Relaxed structures from a DFT study of Fe on Al's site at the Al core of the 30° Shockley partial in AlAs (F-43m)

They can include metastable forms and reference structures, such as a clean host or a free molecule. Learned potentials proposed many of the starting structures, and made any amorphous part.

The defect in the dipole's cell (Al287As288Fe, charge -1, net moment 2 μB), relaxed in r2SCAN:
576
Lattice="21.4726 -19.6914 0.9582 20.3661 19.6914 -0.876 0 0 16.0645" pbc="T T T"
As 12.513 9.417 -0.376
Al 14.85 10.23 -0.257
Al 28.773 10.249 -0.314
As 17.218 6.143 -0.204
As 24.19 6.135 -0.169
Al 19.542 6.954 -0.17
Al 26.502 6.952 -0.224
As 19.516 9.413 -0.188
As 26.469 9.408 -0.232
Al 21.838 10.229 -0.181
As 14.876 12.693 -0.236
Al 17.209 13.511 -0.16
Al 24.158 13.511 -0.178
As 21.949 2.858 -0.086
Al 17.279 3.685 -0.136
Al 24.26 3.678 -0.107
As 21.841 12.688 -0.15
As 17.274 15.971 -0.077
As 24.191 15.969 -0.103
Al 15.19 0.405 0.037
Al 22.072 0.401 0.038
Al 19.609 16.806 -0.05
As 12.931 -0.437 0.092
Al 26.923 -2.861 0.243
Al 12.979 -2.895 0.269
As 29.343 -6.953 0.388
As 31.696 -3.589 0.393
Al 10.739 -6.255 0.464
Al 31.669 -6.076 0.482
As 10.738 -3.844 0.472
As 8.405 -7.003 0.594
Al 6.133 -2.874 0.718
Al 34.069 -2.815 0.793
As 6.211 -0.409 0.877
Al 3.956 0.429 0.95
As 34.247 -0.385 1.126
As 41.277 -0.423 1.056
Al 38.982 0.411 1.11
As 4.239 2.883 1.202
Al 6.603 3.674 1.275
As 6.657 6.141 1.373
Al 34.561 3.772 1.47
As 34.603 6.218 1.502
Al 9.003 6.927 1.55
Al 11.346 10.262 1.609
As 11.431 2.811 1.663
As 32.297 2.975 1.693
As 13.705 6.134 1.708
Al 29.959 7.013 1.655
As 29.94 9.458 1.675
Al 13.75 3.669 1.782
Al 27.72 3.689 1.843
As 20.708 6.135 1.846
As 27.665 6.149 1.778
Al 23.025 6.95 1.838
Al 16.035 6.953 1.79
As 16.022 9.415 1.765
As 22.994 9.407 1.823
Al 18.35 10.23 1.818
Al 25.309 10.223 1.784
As 18.366 12.691 1.849
As 25.301 12.676 1.815
As 18.458 2.862 1.894
As 25.419 2.86 1.907
Al 20.775 3.677 1.909
Al 20.691 13.512 1.868
Al 23.067 16.808 1.929
As 9.537 -0.597 2.002
As 23.259 -0.421 2.047
Al 25.563 0.404 2.022
As 20.744 15.972 1.95
As 16.301 -0.413 2.089
As 30.131 -0.423 2.131
Al 11.714 0.379 2.058
Al 18.602 0.408 2.051
Fe 32.252 0.603 2.134
As 18.767 -16.816 2.192
Al 21.081 -15.987 2.159
As 21.148 -13.525 2.24
Al 21.141 -6.145 2.25
As 21.082 -3.689 2.181
Al 16.426 -2.869 2.203
Al 23.399 -2.875 2.189
Al 16.54 -12.677 2.297
Al 23.471 -12.708 2.252
As 16.539 -10.224 2.325
As 23.493 -10.246 2.281
Al 18.85 -9.414 2.281
Al 25.821 -9.434 2.326
As 18.826 -6.958 2.263
As 25.813 -6.973 2.301
Al 14.176 -6.153 2.341
As 14.128 -3.697 2.289
As 28.107 -3.694 2.287
Al 28.141 -6.152 2.372
Al 9.555 -2.96 2.449
Al 30.439 -2.846 2.356
As 30.496 -10.282 2.469
Al 11.895 -9.442 2.455
As 11.878 -6.997 2.484
As 32.837 -6.95 2.517
Al 7.243 -6.197 2.617
Al 35.18 -6.16 2.719
As 7.253 -3.755 2.685
As 35.235 -3.7 2.794
Al 37.587 -2.884 2.892
Al 7.516 0.4 2.856
As 2.846 -0.419 2.965
Al 0.555 0.418 3.02
As 37.802 -0.427 3.089
Al 35.506 0.402 3.111
As 7.801 2.836 3.286
As 35.694 2.867 3.423
Al 33.432 6.999 3.525
Al 10.175 3.583 3.6
As 10.18 6.073 3.59
As 12.513 9.414 3.642
Al 31.135 3.828 3.653
As 31.1 6.26 3.661
Al 12.508 6.936 3.693
Al 28.782 10.246 3.701
As 14.946 2.853 3.829
As 28.871 2.874 3.848
As 17.212 6.133 3.813
As 24.192 6.136 3.845
Al 19.538 6.949 3.848
Al 26.502 6.962 3.789
As 19.516 9.409 3.828
As 26.472 9.417 3.783
Al 14.846 10.235 3.761
Al 21.838 10.227 3.835
As 14.867 12.702 3.783
Al 24.164 13.51 3.839
As 21.947 2.858 3.927
Al 17.273 3.674 3.884
Al 24.254 3.679 3.906
As 21.846 12.688 3.867
Al 17.201 13.514 3.857
As 17.255 15.975 3.944
As 24.21 15.973 3.915
Al 22.092 0.403 4.043
Al 19.589 16.805 3.968
As 19.795 -0.419 4.053
As 26.638 -0.433 4.083
Al 15.095 0.401 4.077
Al 28.91 0.403 4.055
As 22.223 -16.811 4.163
Al 17.62 -15.986 4.215
Al 24.556 -15.986 4.174
As 17.606 -3.695 4.206
As 24.572 -3.702 4.221
Al 19.911 -2.874 4.179
As 12.777 -0.429 4.171
As 17.676 -13.523 4.29
As 24.628 -13.524 4.263
Al 19.99 -12.703 4.256
Al 26.964 -12.714 4.329
As 20.004 -10.242 4.286
As 26.994 -10.248 4.348
Al 15.374 -9.425 4.343
Al 22.324 -9.428 4.285
As 15.353 -6.972 4.331
As 22.306 -6.969 4.266
Al 17.661 -6.15 4.273
Al 24.629 -6.159 4.294
Al 12.957 -2.882 4.296
Al 26.894 -2.879 4.259
As 13.069 -10.251 4.432
As 29.339 -6.958 4.405
As 31.698 -3.622 4.409
Al 29.33 -9.434 4.453
Al 10.702 -6.161 4.493
Al 31.672 -6.104 4.5
As 10.659 -3.693 4.513
As 8.399 -6.997 4.61
Al 6.167 -2.897 4.73
Al 34.06 -2.844 4.787
Al 32.128 0.659 4.787
As 6.365 -0.431 4.875
Al 4.056 0.416 4.963
As 34.309 -0.399 5.112
As 41.202 -0.421 5.08
Al 38.903 0.416 5.137
As 4.256 2.875 5.217
Al 6.609 3.681 5.281
Al 34.557 3.739 5.439
As 6.659 6.145 5.385
As 34.585 6.189 5.513
As 32.259 2.968 5.62
Al 9.004 6.931 5.562
Al 11.347 10.26 5.628
As 11.394 2.782 5.696
As 13.694 6.116 5.728
Al 29.95 7.015 5.689
As 29.938 9.457 5.698
Al 13.736 3.646 5.805
Al 27.702 3.699 5.837
As 27.655 6.155 5.795
Al 16.028 6.942 5.806
As 16.018 9.407 5.777
As 22.994 9.404 5.84
Al 18.348 10.225 5.833
Al 25.309 10.217 5.803
As 25.297 12.67 5.836
As 18.467 2.861 5.908
As 25.405 2.861 5.924
Al 20.781 3.677 5.927
As 20.711 6.133 5.862
Al 23.028 6.947 5.854
As 18.364 12.686 5.861
Al 20.689 13.509 5.88
Al 23.06 16.808 5.936
As 30.233 -0.375 6.006
Al 18.632 0.407 6.043
As 20.74 15.969 5.957
As 16.342 -0.424 6.054
As 23.217 -0.428 6.083
Al 25.505 0.404 6.073
As 18.748 -16.815 6.214
Al 21.067 -15.986 6.18
As 21.075 -3.696 6.202
Al 16.443 -2.879 6.207
Al 23.389 -2.881 6.21
Al 11.653 0.373 6.235
As 21.14 -13.524 6.258
Al 16.527 -12.693 6.31
Al 23.464 -12.702 6.27
As 16.53 -10.238 6.343
As 23.491 -10.241 6.298
Al 18.843 -9.424 6.299
Al 25.821 -9.429 6.346
As 18.82 -6.967 6.284
As 25.816 -6.966 6.317
Al 14.189 -6.173 6.344
Al 21.136 -6.153 6.269
As 14.149 -3.719 6.277
As 28.113 -3.677 6.299
Al 30.44 -2.813 6.336
Al 11.899 -9.464 6.446
As 11.892 -7.024 6.446
Al 28.146 -6.142 6.389
As 30.497 -10.281 6.485
As 32.837 -6.953 6.54
Al 7.241 -6.217 6.641
Al 9.545 -3.018 6.623
Al 35.173 -6.142 6.738
As 7.234 -3.773 6.726
As 35.211 -3.671 6.825
Al 37.566 -2.871 6.913
As 2.84 -0.416 6.933
Al 0.549 0.42 6.997
Al 7.358 0.431 6.978
As 37.698 -0.406 7.122
As 9.538 -0.611 7.244
Al 35.383 0.455 7.217
As 7.778 2.855 7.309
As 35.643 2.9 7.449
Al 33.428 6.99 7.544
Al 10.167 3.6 7.631
As 10.173 6.083 7.607
Al 31.115 3.737 7.657
As 31.114 6.191 7.662
Al 12.507 6.938 7.71
As 12.513 9.415 7.658
Al 28.774 10.236 7.722
As 14.969 2.856 7.841
As 28.843 2.885 7.848
As 17.219 6.141 7.827
Al 26.499 6.951 7.814
As 19.515 9.41 7.845
As 26.467 9.406 7.803
Al 14.847 10.235 7.772
As 14.87 12.702 7.789
Al 17.288 3.684 7.896
Al 24.257 3.678 7.932
As 24.188 6.134 7.866
Al 19.544 6.952 7.863
Al 21.837 10.225 7.852
As 21.837 12.683 7.883
Al 17.205 13.515 7.867
Al 24.153 13.501 7.856
As 17.263 15.976 7.946
As 24.173 15.959 7.93
Al 29.013 0.44 7.968
As 21.948 2.856 7.95
Al 19.597 16.808 7.978
As 12.994 -0.465 8.129
As 19.77 -0.418 8.084
As 26.718 -0.416 8.062
Al 15.24 0.411 8.063
Al 22.071 0.4 8.08
As 22.224 -16.811 8.174
Al 17.595 -15.987 8.234
Al 24.557 -15.984 8.185
As 17.598 -3.695 8.227
As 24.58 -3.694 8.236
Al 19.905 -2.874 8.199
As 17.665 -13.525 8.308
As 24.627 -13.523 8.274
Al 19.981 -12.705 8.273
Al 26.965 -12.719 8.346
As 20.002 -10.244 8.303
Al 22.323 -9.427 8.303
As 22.309 -6.967 8.283
Al 17.654 -6.152 8.292
Al 24.632 -6.153 8.311
Al 13.018 -2.928 8.302
Al 26.902 -2.867 8.272
As 26.995 -10.25 8.365
Al 15.366 -9.431 8.361
As 15.345 -6.975 8.353
As 29.339 -6.955 8.421
As 31.684 -3.601 8.415
As 13.055 -10.25 8.45
Al 29.329 -9.432 8.469
Al 10.75 -6.31 8.493
Al 31.667 -6.087 8.512
As 10.781 -3.9 8.498
As 8.405 -7.015 8.628
Al 6.11 -2.901 8.748
Al 34.04 -2.813 8.84
As 6.15 -0.43 8.906
Al 3.909 0.441 8.991
As 41.232 -0.418 9.076
Al 38.931 0.415 9.12
As 34.189 -0.366 9.213
As 4.237 2.886 9.237
Al 6.602 3.678 9.314
As 6.655 6.143 9.409
Al 34.537 3.75 9.498
As 34.584 6.197 9.539
Al 9.001 6.933 9.584
Al 11.346 10.265 9.643
As 11.443 2.817 9.69
As 32.231 3.017 9.668
As 13.709 6.138 9.741
Al 29.962 6.997 9.69
As 29.944 9.443 9.708
As 9.6 -0.619 9.795
Al 13.766 3.676 9.815
As 27.666 6.142 9.813
Al 16.039 6.956 9.82
As 16.022 9.417 9.792
Al 18.35 10.232 9.849
Al 25.312 10.222 9.82
As 25.303 12.677 9.848
As 18.466 2.863 9.928
As 25.424 2.857 9.945
Al 20.782 3.678 9.947
Al 27.727 3.683 9.885
As 20.712 6.135 9.881
Al 23.029 6.95 9.875
As 22.996 9.407 9.858
As 18.363 12.693 9.877
Al 20.687 13.512 9.899
As 30.073 -0.432 9.996
As 20.735 15.972 9.977
Al 23.056 16.806 9.962
As 16.329 -0.417 10.118
As 23.261 -0.422 10.091
Al 11.796 0.396 10.06
Al 18.624 0.409 10.089
Al 25.567 0.401 10.071
As 18.745 -16.816 10.22
Al 21.064 -15.986 10.19
As 21.082 -3.691 10.218
Al 16.445 -2.875 10.236
Al 23.398 -2.877 10.227
As 21.138 -13.525 10.272
Al 16.526 -12.69 10.332
Al 23.463 -12.707 10.286
As 23.489 -10.246 10.314
Al 18.844 -9.421 10.315
As 18.824 -6.964 10.299
As 25.81 -6.972 10.334
Al 21.139 -6.149 10.284
As 14.152 -3.715 10.324
As 28.096 -3.693 10.317
Al 32.21 0.667 10.345
As 16.531 -10.235 10.36
Al 25.817 -9.433 10.362
Al 14.188 -6.172 10.372
Al 28.138 -6.151 10.406
Al 9.575 -3.022 10.43
Al 30.418 -2.836 10.357
As 30.495 -10.278 10.501
Al 11.902 -9.465 10.488
As 11.892 -7.024 10.514
As 32.838 -6.946 10.55
Al 7.248 -6.202 10.65
Al 35.182 -6.156 10.75
As 7.259 -3.753 10.708
As 35.236 -3.694 10.826
Al 7.502 0.399 10.802
Al 37.59 -2.883 10.925
As 2.813 -0.421 10.991
Al 0.528 0.422 11.038
As 37.81 -0.429 11.122
Al 35.512 0.378 11.203
As 7.825 2.819 11.305
As 35.663 2.857 11.461
Al 10.197 3.591 11.638
As 10.183 6.078 11.618
Al 33.436 6.998 11.571
Al 31.152 3.821 11.724
As 31.108 6.254 11.699
Al 12.512 6.941 11.726
As 12.513 9.419 11.674
Al 28.786 10.243 11.734
As 17.216 6.139 11.844
Al 26.511 6.957 11.828
As 26.476 9.413 11.818
Al 14.848 10.234 11.79
As 14.869 12.699 11.81
As 14.955 2.86 11.861
As 28.896 2.858 11.881
Al 17.28 3.68 11.915
Al 24.268 3.676 11.949
As 24.199 6.135 11.882
Al 19.541 6.954 11.88
As 19.517 9.413 11.859
Al 21.839 10.231 11.868
As 21.847 12.692 11.897
Al 17.203 13.513 11.889
Al 24.166 13.515 11.871
As 24.215 15.977 11.94
As 21.958 2.859 11.966
As 17.26 15.973 11.974
Al 19.592 16.805 12
As 19.806 -0.415 12.099
As 26.704 -0.422 12.112
Al 15.115 0.408 12.088
Al 22.108 0.404 12.092
Al 29.008 0.384 12.054
As 22.216 -16.809 12.19
Al 17.597 -15.992 12.248
Al 24.551 -15.983 12.209
As 17.609 -3.692 12.247
Al 19.915 -2.871 12.217
As 12.807 -0.433 12.159
As 17.669 -13.527 12.324
As 24.626 -13.522 12.294
Al 19.983 -12.705 12.29
As 20.002 -10.243 12.32
Al 22.322 -9.426 12.319
As 22.308 -6.966 12.301
Al 24.632 -6.154 12.329
Al 17.662 -6.148 12.309
As 24.579 -3.696 12.256
Al 12.965 -2.89 12.313
Al 26.902 -2.871 12.297
Al 26.963 -12.713 12.365
As 26.996 -10.245 12.381
Al 15.376 -9.425 12.381
As 15.355 -6.972 12.372
As 29.346 -6.949 12.436
As 31.705 -3.587 12.428
As 13.071 -10.252 12.474
Al 29.332 -9.427 12.487
Al 10.706 -6.168 12.505
Al 31.675 -6.078 12.526
As 10.669 -3.701 12.506
As 8.403 -6.998 12.642
Al 6.172 -2.887 12.761
Al 34.089 -2.85 12.844
As 6.38 -0.422 12.856
Al 32.297 0.669 12.943
Al 4.063 0.414 12.964
As 41.221 -0.422 13.112
Al 38.931 0.417 13.166
As 4.262 2.872 13.24
As 34.442 -0.443 13.253
Al 6.621 3.662 13.314
As 6.665 6.133 13.411
Al 34.576 3.753 13.504
As 34.599 6.202 13.557
Al 9.007 6.929 13.596
As 11.417 2.807 13.718
As 32.289 3 13.706
Al 29.961 7.011 13.731
As 29.942 9.456 13.733
Al 11.345 10.268 13.659
Al 13.746 3.663 13.838
As 13.702 6.129 13.759
As 27.669 6.143 13.83
Al 16.034 6.951 13.837
As 16.022 9.413 13.809
Al 25.311 10.222 13.834
As 18.465 2.865 13.941
Al 27.739 3.682 13.883
As 20.712 6.136 13.894
Al 23.029 6.95 13.886
As 22.996 9.407 13.872
Al 18.35 10.23 13.865
As 18.368 12.69 13.893
As 25.301 12.676 13.866
Al 20.692 13.513 13.913
As 25.433 2.858 13.963
Al 20.781 3.679 13.959
As 20.748 15.973 13.989
Al 23.072 16.811 13.968
As 16.322 -0.416 14.092
As 23.264 -0.419 14.125
As 30.305 -0.355 14.058
Al 18.617 0.409 14.078
Al 25.572 0.403 14.116
As 18.747 -16.812 14.24
Al 21.065 -15.984 14.209
As 21.083 -3.688 14.239
Al 16.43 -2.871 14.24
Al 23.4 -2.874 14.246
Al 11.646 0.383 14.178
As 21.142 -13.522 14.289
Al 16.536 -12.683 14.349
Al 23.466 -12.7 14.302
As 23.495 -10.238 14.33
Al 18.848 -9.416 14.334
As 18.824 -6.959 14.32
As 25.823 -6.96 14.349
Al 21.14 -6.145 14.303
As 14.133 -3.704 14.316
As 28.131 -3.667 14.33
As 16.536 -10.228 14.381
Al 25.824 -9.424 14.378
Al 14.181 -6.159 14.378
Al 28.154 -6.132 14.421
Al 30.461 -2.793 14.375
As 30.498 -10.281 14.516
Al 11.896 -9.444 14.482
As 11.881 -7 14.482
As 32.835 -6.943 14.569
Al 9.553 -2.966 14.603
Al 7.244 -6.198 14.673
Al 35.181 -6.163 14.774
As 7.247 -3.756 14.752
As 35.234 -3.706 14.862
Al 37.583 -2.878 14.951
As 9.591 -0.587 14.972
As 2.869 -0.414 14.956
Al 0.575 0.419 15.028
Al 7.427 0.413 14.973
As 37.801 -0.422 15.171
Al 35.512 0.432 15.288
As 7.788 2.847 15.34
As 35.678 2.895 15.495
As 10.177 6.078 15.638
Al 33.434 7.011 15.582
Al 10.173 3.589 15.66
As 31.127 6.201 15.711
Al 12.507 6.939 15.741
Al 31.173 3.744 15.763
As 14.963 2.858 15.875
As 28.889 2.889 15.903
As 19.765 -0.414 16.113
As 26.799 -0.405 16.121
Al 29.125 0.448 16.066
As 22.23 -16.81 16.199
Al 24.565 -15.988 16.213
Al 19.899 -2.869 16.231
Al 17.614 -15.983 16.272
As 17.68 -13.519 16.342
As 24.633 -13.525 16.303
Al 19.992 -12.7 16.307
As 20.01 -10.238 16.336
Al 22.329 -9.421 16.335
As 22.317 -6.961 16.315
Al 17.65 -6.142 16.324
Al 24.641 -6.146 16.342
As 17.589 -3.685 16.26
As 24.596 -3.685 16.269
Al 26.971 -12.723 16.373
As 26.999 -10.252 16.394
Al 15.367 -9.415 16.395
As 15.339 -6.96 16.387
As 13.054 -10.227 16.485
Al 29.332 -9.431 16.501
